| crystal | space group | system | functional | result |
|---|---|---|---|---|
| Mo2GaC MAX phase(10-10) surface | P63/mmc | - | DFT-r2SCAN | DFT-r2SCAN adsorption energy of atomic oxygen -0.88 eV; DFT-r2SCAN adsorption energy of atomic nitrogen -0.71 eV; r2SCAN adsorption energy of N relative to that of O 0.17 eV |
| TaN | P-62m | (10-11) surface | DFT-r2SCAN | DFT-r2SCAN adsorption energy of atomic oxygen -2.346 eV |